Computed values

fragmentation of adsorbed Ti(CH3)Cl2 into TiCl2 and CH3 adspecies on Al-terminated Al3Ti(110) / harmonic transition-state theory on RPBE//rev-vdW-DF2 / log10 of the forward rate constant in s⁻¹ (200 °C): 9.1 / log10 of the forward rate constant in s⁻¹ (300 °C): 9.9 / log10 of the forward rate constant in s⁻¹ (400 °C): 10.5 / log10 of the backward rate constant in s⁻¹ (300 °C, per site at unit coverages): 8.8
aqueous cleavage of the Si-Si bond of SiH-Si at a corner of a ten-atom cage cut from silicon and capped with H, as on a (111) face (a cluster model of silicon) by F⁻, 3 further explicit waters, etchant at 1 mol/L, associative path / r2SCAN-D4/SMD//B3LYP-D4 (remark: this method missed its lab check; the change with temperature is unreliable) / log10 of the Eyring rate per bond in s⁻¹ (80 °C, 1 mol/L of etchant): -4.9
wurtzite Al0.67Sc0.33N with Ca on 4.17% of the cation sites and Ti on 4.17% of the cation sites, stress-free, one quasi-random Al28Sc16Ti2Ca2N48 cell / DFT-r2SCAN (remark: not checked against measurements) / lattice constant a: 3.304 Å / lattice constant c: 5.026 Å
TiN(111) surface with a full O monolayer at bulk-continuation N sites, one in three O present as O-H, reaction O-H* + MoCl5 → O-MoCl4* + HCl at a full inhibitor layer of trimethoxy(propyl)silane (bound by Si(nPr)(OMe)3 + H* → SiC5H13O2* + CH4O; 1.8 per nm²), 1.62 nm² cell, gas at 10 Pa / transition-state theory on r2SCAN+rVV10 (remark: not checked against measurements; each molecule is taken to wait as the bound ion; from a constrained structure, not a true saddle; the adsorbed precursor is ionized, so this holds only at about one per cell; with estimated vibrations) / Arrhenius activation energy of the reaction from the adsorbed state (400 °C): 0.80 eV / log10 of the prefactor of the reaction from the adsorbed state in s⁻¹ (400 °C): 13.4 / log10 of the rate constant of the reaction from the adsorbed state in s⁻¹ (400 °C): 7.4
gaseous V(NEtMe)2⁻, quintet, anion of: bis(ethylmethylamido)vanadium / ωB97M-V//ωB97X-D3(BJ) (remark: the triplet is spin-contaminated, so the true gap may differ much) / electronic energy of the triplet relative to the quintet: 0.15 eV
one F atom replacing one O atom in amorphous In-Ga-Zn oxide (In:Ga:Zn atomic ratio 5:1:6), at an O site originally bonded to Zn at 1.90 Å, Zn at 1.93 Å, In at 2.09 Å, Fermi level at the conduction band minimum, against ½F2 and ½O2 / HSE06 (relaxed in HSE06) (remark: a learned potential made the glass; not checked against measurements; one site in one model; the ion has left its site, so it's more like an interstitial near a neutral vacancy; includes a lasting rearrangement of the glass) / formation energy (charge -1): 0.47 eV
a-In–Ga–Zn–O with cation ratio In:Ga:Zn = 3:1:1, In atom (bonded to 5 O and 1 H; to 6 O without the defect; 2.03 Å from the defect) at interstitial H (charge -1; as H on metal; nearest metals In at 2.0 Å, In at 2.0 Å, In at 2.8 Å, In at 2.9 Å and In at 3.0 Å) / LAK on r2SCAN geometries (remark: such values missed their lab check, which had only other elements; a learned potential made the glass; usually not the lowest form at this charge; includes a lasting rearrangement of the glass) / quadrupole coupling C_Q of ¹¹⁵In: -166 MHz
single Ga atom inserted into an amorphous SiCN:H network with 21 at.% H, mean over cells' lowest sites / PBEsol on r2SCAN geometries (remark: not checked against measurements; the glass is a bond-switching model; the guest binds to a flaw of the glass in some cells) / transition level above valence band (+3/+1): 0.19 eV / transition level above valence band (+1/0): 1.34 eV
La2Cu2In [P4/mbm], r2SCAN structure / LAK / mean Fermi velocity: 4.09 ×10⁵ m/s
amorphous In-Ga-Zn oxide (In:Ga:Zn = 4:2:3), O atom (bonded to 3 In and 1 Ga; 2.89 Å from the defect) at an O vacancy (charge 0; the missing O was bonded to 2 In, 1 Ga and 1 Zn; nearest metals In at 1.7 Å, Zn at 1.9 Å, In at 2.5 Å, Ga at 2.6 Å and Zn at 3.5 Å) / LAK on r2SCAN geometries (remark: such values missed their lab check; a learned potential made the glass; it may ionize in a larger cell; the sign means little, as η is near 1) / quadrupole coupling C_Q of ¹⁷O: 2.92 MHz
amorphous SiO2 of low density, one Xe atom, at one cell's bottleneck, in a ring of 10 Si and 10 O atoms, centred 2.88 Å from the nearest atom of the undisturbed glass, closest contact Xe to O 3.08 Å / PBE0-D3(BJ) on r2SCAN+rVV10 geometries (remark: not checked against measurements; the glass is a bond-switching model; the top is approximate, as no saddle converged) / barrier to permeation (highest point of the easiest path through the glass, relative to the free gas): 0.17 eV / barrier to diffusion (highest point of the easiest path through the glass, relative to the lowest site): 0.60 eV
the gas-phase dissociative ionization e⁻ + CFClI → CFI⁺ + Cl + 2 e⁻ / ωB97M-V//ωB97X-D3(BJ) (remark: not checked against measurements) / thermochemical threshold energy at 0 K: 12.04 eV
monoclinic HfO2 [P21/c], Zr on Hf's site next to a vacancy of O, charge +2, on the O site with 3 Hf at 2.04 to 2.14 Å / DFT-r2SCAN / Bader charge of O (one atom 2.0 Å from the defect's centre): -1.32 e / Bader charge of O (one atom 2.1 Å from the defect's centre): -1.30 e / Bader charge of O (one atom 2.3 Å from the defect's centre): -1.35 e / Bader charge of O (one atom 2.4 Å from the defect's centre): -1.36 e / Bader charge of Hf (one atom 2.8 Å from the defect's centre): 2.61 e / Bader charge of O (one atom 2.9 Å from the defect's centre): -1.31 e
fluorine-passivated α-Al2O3(0001) with 10.2 fluorine atoms per nm², reaction Al(C2H5)3* → Al vacancy + Al(C2H5)3(g) at a top Al atom (originally bonded to 3 F and 3 O), in a rebuilt form of the surface, 1.37 nm² cell / rev-vdW-DF2//r2SCAN+rVV10 (remark: not checked against measurements; a state may be metastable; the starting site has a lower form; the surface has many rebuilt forms, and lower ones may exist) / desorption energy of the etch product: 2.96 eV
Sc-for-Al and O-for-N co-substitution pair at the (10-10) 180° domain wall of wurtzite-structure AlN, the zigzag inversion boundary IDB*, charge +1, defect at (0.333, 0.667, 0) and (-0.333, 0.333, 0) of the non-polar parent's cell, one defect per 93 Å² of wall, wall moving held flat / LDA on r2SCAN+rVV10 geometries (remark: not checked against measurements) / barrier for the same area of wall without the defect: 2.976 eV
Si(100)-(2×1):F with F–Si–Si–F dimers, N atom (bonded to H and 2 C, and to Si of the surface) of intact adsorbed HNMe2, coverage 0.85 per nm² / PBEsol ΔSCF on r2SCAN+rVV10 geometries / core-level N 1s binding energy (from the vacuum level of the adsorbate-free surface, calibrated to one measured line): 406.38 eV